First-principles data

| Formula | Symmetry | System | Method | Remark | Result |
|---|---|---|---|---|---|
| L12 Ag3In | - | Cu replacing In, 1 of 8 replaced | DFT (LDA) | - | average DOS within approximately ±0.4 eV of the Fermi level 0.299 states/eV per atom |
| Hf3TiC3N | Amm2, #38 | - | TPSS | - | average DOS within approximately ±0.4 eV of the Fermi level 0.203 states/eV per atom |
| yttrium platinum silicide (YPtSi2) | P2_1/m, #11 | neutral Pt-on-Si antisite (3-fold site), 32-atom supercell | SCAN+rVV10 | - | average DOS within approximately ±0.4 eV of the Fermi level 0.321 states/eV per atom |
| calcium yttrium sulfide (CaYS2) | P6_3/mmc, #194 | Zr replacing Ca, 1 of 8 replaced | DFT (LDA) | doubtful: the average over energy may be far from the value at the Fermi level itself, and can even change the other way | average DOS within approximately ±0.4 eV of the Fermi level 0.371 states/eV per atom |
| Sc3ZnAl2 | P4/mmm | - | AM05 | - | average DOS within approximately ±0.4 eV of the Fermi level 0.583 states/eV per atom |
| calcium lanthanum indium oxide (CaLa2InO) | P4/mmm, #123 | neutral In-on-La antisite, 30-atom supercell | r²SCAN+D3(BJ) | - | average DOS within approximately ±0.4 eV of the Fermi level 0.542 states/eV per atom |
| TaSi7C8 | R3m, #160 | - | r²SCAN+SOC | - | average DOS within approximately ±0.4 eV of the Fermi level 0.117 states/eV per atom |
| VMnRuZn intermetallic | F-43m, #216 | Mo replacing Ru, 1 of 8 replaced | DFT-PBEsol | doubtful | average DOS within approximately ±0.4 eV of the Fermi level 0.742 states/eV per atom; degree of spin polarisation around EF -52.93 %; net spin magnetization integrated over the cell 16.92 Bohr magnetons; maximum site-projected spin moment 2.575 Bohr magnetons |
| lanthanum cobalt antimonide (La4CoSb2) | Cmmm, #65 | - | HISS+SOC | - | average DOS within approximately ±0.4 eV of the Fermi level 0.510 states/eV per atom |
| Mg5In | Cmmm | - | DFT-PBEsol | - | average DOS within approximately ±0.4 eV of the Fermi level 0.444 states/eV per atom |
| B2 IrAl | Pm-3m, #221 | Sb replacing Al, 1 of 16 replaced | hybrid DFT (HSE06) | - | average DOS within approximately ±0.4 eV of the Fermi level 0.446 states/eV per atom |
| HfPo | P6_3/mmc, #194 | - | DFT (r2SCAN) | - | average DOS within approximately ±0.4 eV of the Fermi level 0.390 states/eV per atom |
| Hf6CN5 | R-3 | neutral N vacancy (site 1 of 3), 48-atom cell | hybrid DFT (HSE06) | - | average DOS within approximately ±0.4 eV of the Fermi level 0.173 states/eV per atom |
| TiAl3 intermetallic | I4/mmm, #139 | - | rMS-RPBEl | - | average DOS within approximately ±0.4 eV of the Fermi level 0.384 states/eV per atom |
| calcium scandium hafnium arsenide (Ca3Sc2HfAs6) | C2/m, #12 | neutral Sc vacancy defect, 36-atom supercell | r²SCAN+rVV10 | - | average DOS within approximately ±0.4 eV of the Fermi level 0.156 states/eV per atom |
| RhIn5 intermetallic | Pmma, #51 | neutral N interstitial defect, 24-atom supercell | DFT (r2SCAN) | - | average DOS within approximately ±0.4 eV of the Fermi level 0.348 states/eV per atom |
| HfZr2Pt2NiAl3 | Amm2, #38 | - | hybrid DFT (HSE06) | - | average DOS within approximately ±0.4 eV of the Fermi level 0.256 states/eV per atom |
| rhodium germanide (Rh5Ge7) | I4mm, #107 | Si replacing Ge (site 1 of 3), 1 of 21 replaced | hybrid DFT (HSE06) | - | average DOS within approximately ±0.4 eV of the Fermi level 0.318 states/eV per atom |
| zirconium titanium molybdenum carbide (Zr2TiMoC4) | C2/m, #12 | neutral Ti vacancy defect, 32-atom supercell | r²SCAN+SOC | - | average DOS within approximately ±0.4 eV of the Fermi level 0.241 states/eV per atom |
| MgVRuCo intermetallic | F-43m, #216 | neutral Ru vacancy defect, 32-atom supercell | DFT-PBEsol | doubtful: the average over energy may be far from the value at the Fermi level itself, and can even change the other way | average DOS within approximately ±0.4 eV of the Fermi level 0.558 states/eV per atom |
| In2SbTe | P4/mmm, #123 | neutral In vacancy defect (next to 4 Sb and 2 Te), 32-atom supercell | DFT (r2SCAN) | - | average DOS within approximately ±0.4 eV of the Fermi level 0.343 states/eV per atom |
| Pt2CuIn intermetallic | P4/mmm, #123 | - | SCAN | - | average DOS within approximately ±0.4 eV of the Fermi level 0.264 states/eV per atom |
| LaPd2GeSb | Cmme, #67 | Sn replacing Ge, 1 of 6 replaced | r²SCAN+SOC | - | average DOS within approximately ±0.4 eV of the Fermi level 0.415 states/eV per atom |
| Ag3Cu2Al3 intermetallic | R3m, #160 | Hg replacing Al (next to 9 Al and 3 Cu), 1 of 12 replaced | DFT (r2SCAN) | - | average DOS within approximately ±0.4 eV of the Fermi level 0.264 states/eV per atom |
| BaAl4 intermetallic | I4/mmm, #139 | with -1.5% equibiaxial strain applied parallel to (001) | r²SCAN+D4 | - | average DOS within approximately ±0.4 eV of the Fermi level 0.264 states/eV per atom |
| ordered Sr0.5Ca0.5Ga2 | F-43m, #216 | - | HISS | - | average DOS within approximately ±0.4 eV of the Fermi level 0.374 states/eV per atom |
| Sc4CuC2Sb | P-6m2 | - | r²SCAN+rVV10 | - | average DOS within approximately ±0.4 eV of the Fermi level 0.464 states/eV per atom |
| W3Mo2GeSi9 | Fmm2, #42 | neutral Ge-on-W antisite (next to 3 Ge and 7 Si), 45-atom supercell | BEEF-vdW | - | average DOS within approximately ±0.4 eV of the Fermi level 0.207 states/eV per atom |
| HfSb2 | P4/nmm | - | hybrid DFT (HSE06) | - | average DOS within approximately ±0.4 eV of the Fermi level 0.275 states/eV per atom |
| Pt3Pd13 | Amm2 | neutral Pt-on-Pd antisite (site 7 of 7), 32-atom cell | HISS | - | average DOS within approximately ±0.4 eV of the Fermi level 1.131 states/eV per atom |
| Pd2Al intermetallic | Pnma, #62 | Au replacing Al, 1 of 8 replaced | v2-sregTM | - | average DOS within approximately ±0.4 eV of the Fermi level 0.369 states/eV per atom |
| SrTiPt2Al intermetallic | I-4m2, #119 | neutral Al-on-Ti antisite, 25-atom supercell | DFT (r2SCAN) | - | average DOS within approximately ±0.4 eV of the Fermi level 0.725 states/eV per atom |